DFT results

Formula; Space group; measured; Theory; Remark; Enthalpy of formation [eV per atom]
AgSnSb; P4/nmm; -; HSE06; -; 0.09
CsMnSe2; I-4m2; -; vdW-DF-cx; doubtful: it includes the strain energy of another functional's geometry; -0.65
CdCa2O3; Immm; -; r²SCAN; -; -2.30
MgIrCu2; P4/mmm; -; r²SCAN; -; -0.11
Ni2HfGe2; I4/mmm; -; AM05; -; -0.55
IrB; P63/mmc; -; HSE06; -; -0.30
PtMnO4; I4_1md; -; PBEsol; -; -1.15
Ga2InBPN3; Cm; -; PET-OMAD-S (machine-learned potential); -; -0.22
CaCO3; Imm2; CaCO3 (calcite, R-3c): formation enthalpy = -1206.9 kJ/mol; PBEsol; -; -2.31
AuPS2; Cm; -; PET-OMAD-S+D3(BJ) (machine-learned potential); -; -0.16
Au2InAlS2Se2; C2; -; r²SCAN; -; -0.55
Li2KAs; Pmmn; -; PET-OMAD-S+D3(BJ) (machine-learned potential); -; -0.62
ScGaO3; Pcca; -; WC; doubtful: it includes the strain energy of another functional's geometry; -2.63
AlGa3In4P8; P-4m2; -; PET-OMat-S (machine-learned potential); -; -0.33
AuAgRb2Te2; P-6m2; -; PBEsol; -; -0.62
V3Zr3C2N4; P3m1; -; MACE-MPA-0 (machine-learned potential); -; -1.06